We ran DFT-HSE06 on a Mg-for-Au substitution in tetragonal Na₃AuO₂ in P4₂/mnm (1-in-8 replacement) and found that its unit cell dimension a is 9.714 Å, its length of lattice vector c is 4.573 Å, its mean dopant–neighbour distance over the 2 closest atoms is 1.861 Å and its lattice volume change on a per-atom basis is 0.092 %.

When a La-for-Sc substitution (14-fold site) in orthorhombic Sc₃Se in Pnma (1-in-24 replacement) is calculated with r²SCAN+SOC (remark: doubtful: it includes the strain energy of another functional's geometry), the substitution energy is 0.4 eV.

When MgMnF4 in C2/c is calculated with PET-OMat-S (machine-learned potential), the Hill shear modulus is 35.16 GPa, the isotropic Young's modulus in the Voigt–Reuss–Hill (VRH) scheme is 91.60 GPa, the ν (Hill average) is 0.303, the polycrystalline longitudinal elastic wave velocity v_l is 5.891 km s⁻¹, the isotropic aggregate V_S is 3.134 km s⁻¹ and the Debye characteristic temperature from elastic data is 455.4 K.

When Ba3NiRu2Ir3Sb2As4 in P1 is calculated with r²SCAN+rVV10 (remark: doubtful: it includes the strain energy of another functional's geometry), the energy relative to the composition-weighted average of Ba₃NiRu₂Ir₃As₆ and Ba₃NiRu₂Ir₃Sb₆ in their F222 forms is 13.25 meV atom⁻¹.

When the neutral O vacancy (next to 4 Sc) in orthorhombic YSc₂O₄ in Cmcm (42-atom supercell) is calculated with r²SCAN+D3(BJ)-ATM, the near-Fermi-level density of states (DOS, window half-width ≈ 0.4 eV) is 0.215 states/eV per atom.

We ran DFT-PBEsol on monoclinic LuBiO₄ in P2/c and found that its incompressibility is 142 GPa.

When the neutral O self-interstitial in tetragonal Rb₂KNbO₄ in I-42m (32-atom supercell) is calculated with DFT-HSE06, the theoretical max. energy gap near E_F is 4.797 eV and the theoretical electronic gap between occupied and empty levels is 4.797 eV.

When an orthorhombic ZrNiB₄(110) slab in Cmmm (11.2-Å-thick slab) is calculated with DFT-r2SCAN, the near-Fermi-level density of states (DOS, window half-width ≈ 0.2 eV) is 0.305 states/eV per atom.